Crystal; Symmetry; Functional; Film's extinction coefficient k at 365 nm; Film's refractive index n at 365 nm
IrTe2; No. 164; r2SCAN+D4, with independent particles; 2.52; 2.22
La4Te3Tl; No. 139; r2SCAN+rVV10, with independent particles; 1.13; 2.63
Ti3SiN2; P63/mmc; r2SCAN, with independent particles; 2.19; 1.91
YPd4; P4/m; r2SCAN, with independent particles; 2.98; 2.31
CsCl-type CdSc; -; r2SCAN, with independent particles; 1.80; 2.29
N3Sr2Ta; No. 15; r2SCAN with the gap of HSE06, with independent particles; 0.02; 2.80
kusachiite (Bi2CuO4); -; r2SCAN with the gap of HSE06, with independent particles; 0.31; 2.57
Co4Fe5Ge; No. 12; r2SCAN, with independent particles; 3.17; 2.59
Y8C3N; R-3m; r2SCAN+rVV10, with independent particles; 1.44; 2.26
AgCr2Se4; Fd-3m; r2SCAN, with independent particles; 1.69; 2.87
NaCu2O2; Pnma; r2SCAN with the gap of HSE06, with independent particles; 0.44; 2.60
O3TiTl2; No. 62; r2SCAN with the gap of HSE06, with independent particles; 0.02; 2.78